First-principles data

Within DFT-PBEsol, neutral v_{Ti} (next to 1 Al, 8 Ru and 5 Ti) in Ti2Ru3Ni2Al3 in P4mm (40 atoms per supercell) is found to have an electronic DOS in a window of about ±0.4 eV centered on the Fermi energy of 0.463 states/eV per atom. Neutral v_{Ge} in Pd2Ni3GeSi3 in Amm2 (36 atoms per supercell, pure elements as reference) was studied in hybrid DFT (HSE06) (remark: doubtful: it includes the strain energy of another functional's geometry), where its defect formation energy equals -0.33 eV. Ge_{N} in Al2NP in P-4m2 (1/8 substitution) was studied in WC (remark: doubtful: it includes the strain energy of another functional's geometry), where its ΔE_sub equals 2.84 eV. Ni_{Ir} (next to 4 Ir and 8 Nb) in Nb3Ir4Zn in P4/mmm (1/16 substitution) was studied in DFT (r2SCAN), where its electronic DOS in a window of about ±0.4 eV centered on the Fermi energy equals 0.740 states/eV per atom. Within DFT (r2SCAN), Ru2Co3Ni(11-20) in P3m1 (film thickness 3.9 Å) (remark: doubtful) is found to have a workfunction of 4.38 eV. Within DFT (r2SCAN), Sr_{Mo} in body-centered cubic Mo (1.85% Sr substitution) is found to have a unit-cell parameter a of 3.163 Å, an average nearest-neighbor distance at the 8-coordinate dopant site of 2.838 Å and a ΔV/V (per-atom volumes) of 1.143 %. The (11-20) surface of La2AgIn3 in P3m1 (9.8 Å film) was studied in DFT-PBEsol, where its surface formation energy equals 1.08 J m-2. Within hybrid DFT (HSE06), a neutral P interstitial in BaPdP in P213 (24-atom cell) is found to have an electronic DOS in a window of about ±0.4 eV centered on the Fermi energy of 0.328 states/eV per atom.